Computed values

| Crystal | Case | Theory | Remark | net growth per cycle (GPC) of Mo at 400 °C [atoms/nm²] |
|---|---|---|---|---|
| thermal ALD of Mo on Mo(110) from MoBr4, then H2 | doses: 10 Pa for 2 s then 100 Pa for 10 s, with 5 s purges | a mean-field microkinetic model on RPBE//rev-vdW-DF2 (worse than guessing on published processes) | this model missed its lab check; etching; that may be false, as this functional puts deposition too far uphill; etching may be this functional's error | -0.92 |